{"formula": "CaLuGaO₄", "sg": "Pnma", "xc": "r2SCAN", "band gap Eg neglecting spin-orbit coupling (r2SCAN) [eV]": 3.96}
{"formula": "Fr₂NaLuBr₆", "sg": "Fm-3m", "xc": "r2SCAN", "band gap Eg neglecting spin-orbit coupling (r2SCAN) [eV]": 5.07}
{"formula": "LiH₂As₃O₉", "sg": "P2₁/c", "xc": "r2SCAN", "band gap Eg neglecting spin-orbit coupling (r2SCAN) [eV]": 3.94}
{"formula": "K3Ac2BiO6", "sg": "C2/m", "xc": "r2SCAN", "band gap Eg neglecting spin-orbit coupling (r2SCAN) [eV]": 3.97}
{"formula": "C₁₀H₁₀AgF₆N₄PS", "sg": "P2₁2₁2", "xc": "r2SCAN", "band gap Eg neglecting spin-orbit coupling (r2SCAN) [eV]": 2.84}
{"formula": "Rb₆AlSb₃", "sg": "P2₁/m", "xc": "r2SCAN", "band gap Eg neglecting spin-orbit coupling (r2SCAN) [eV]": 0.77}
{"formula": "Cs₂CaBr₃Cl", "sg": "Immm", "xc": "r2SCAN", "band gap Eg neglecting spin-orbit coupling (r2SCAN) [eV]": 5.31}
{"formula": "BaAg₆O₄", "sg": "Pnna", "xc": "r2SCAN", "band gap Eg neglecting spin-orbit coupling (r2SCAN) [eV]": 1.28}
{"formula": "cubic caesium tin bromide", "xc": "r2SCAN", "band gap Eg neglecting spin-orbit coupling (r2SCAN) [eV]": 0.47}
{"formula": "C₁₂H₁₂CdCl₂N₂", "sg": "C2/c", "xc": "r2SCAN", "band gap Eg neglecting spin-orbit coupling (r2SCAN) [eV]": 3.02}
{"formula": "YPoBr", "sg": "Pmmn", "xc": "r2SCAN", "band gap Eg neglecting spin-orbit coupling (r2SCAN) [eV]": 1.14}
{"formula": "C6H18Cl2O6P2Pd", "sg": "Cc", "xc": "r2SCAN", "band gap Eg neglecting spin-orbit coupling (r2SCAN) [eV]": 3.54}
{"formula": "ordered Mg₀.₂Zn₀.₈Te", "sg": "P3m1", "xc": "r2SCAN", "band gap Eg neglecting spin-orbit coupling (r2SCAN) [eV]": 1.86}
{"formula": "CeCl₃F", "sg": "C2/m", "xc": "r2SCAN", "band gap Eg neglecting spin-orbit coupling (r2SCAN) [eV]": 1.09}
{"formula": "CaAu₂O₄", "sg": "I4₁/a", "xc": "r2SCAN", "band gap Eg neglecting spin-orbit coupling (r2SCAN) [eV]": 2.04}
{"formula": "K2CeUO6", "sg": "Fm-3m", "xc": "r2SCAN", "band gap Eg neglecting spin-orbit coupling (r2SCAN) [eV]": 2.21}
{"formula": "C₁₁H₁₄N₄O₂", "sg": "P1", "xc": "r2SCAN", "band gap Eg neglecting spin-orbit coupling (r2SCAN) [eV]": 4.84}
{"formula": "Y₄GaSbS₉", "sg": "Aea2", "xc": "r2SCAN", "band gap Eg neglecting spin-orbit coupling (r2SCAN) [eV]": 2.61, "experiment": "Y4GaSbS9 (orthorhombic): band gap = 2.06 eV"}
{"formula": "NaLaSiO₄", "sg": "Pnma", "xc": "r2SCAN", "band gap Eg neglecting spin-orbit coupling (r2SCAN) [eV]": 5.05}
{"formula": "C₄H₁₀ClNO", "sg": "P-1", "xc": "r2SCAN", "band gap Eg neglecting spin-orbit coupling (r2SCAN) [eV]": 5.86}
{"formula": "WO(P₂O₇)", "sg": "Pnma", "xc": "r2SCAN", "band gap Eg neglecting spin-orbit coupling (r2SCAN) [eV]": 2.53}
{"formula": "Mg₂TaNi₃Bi₃", "sg": "Cc", "xc": "r2SCAN", "band gap Eg neglecting spin-orbit coupling (r2SCAN) [eV]": 0.30}
{"formula": "Cu₂WTe₄", "sg": "I-42m", "xc": "r2SCAN", "band gap Eg neglecting spin-orbit coupling (r2SCAN) [eV]": 0.78}
{"formula": "LiNbTeO6", "sg": "R3", "xc": "r2SCAN", "band gap Eg neglecting spin-orbit coupling (r2SCAN) [eV]": 2.91}
{"formula": "ZrGeTe3Se", "sg": "Cmc21", "xc": "r2SCAN", "band gap Eg neglecting spin-orbit coupling (r2SCAN) [eV]": 0.63}
{"formula": "KPtIO6", "sg": "P312", "xc": "r2SCAN", "band gap Eg neglecting spin-orbit coupling (r2SCAN) [eV]": 2.60}
{"formula": "C₉H₉FN₂O", "sg": "P-1", "xc": "r2SCAN", "band gap Eg neglecting spin-orbit coupling (r2SCAN) [eV]": 3.07}
{"formula": "C5H5N9O6", "sg": "P-1", "xc": "r2SCAN", "band gap Eg neglecting spin-orbit coupling (r2SCAN) [eV]": 2.71}
{"formula": "CaPbBr₄", "sg": "P2/m", "xc": "r2SCAN", "band gap Eg neglecting spin-orbit coupling (r2SCAN) [eV]": 3.69}
{"formula": "Cs4PdAs2S8", "sg": "P-1", "xc": "r2SCAN", "band gap Eg neglecting spin-orbit coupling (r2SCAN) [eV]": 2.04}
{"formula": "BaSrMgCl₆", "sg": "P-31c", "xc": "r2SCAN", "band gap Eg neglecting spin-orbit coupling (r2SCAN) [eV]": 6.07}
{"formula": "Cs₂K₅O₂Br₃", "sg": "I4/mmm", "xc": "r2SCAN", "band gap Eg neglecting spin-orbit coupling (r2SCAN) [eV]": 1.63}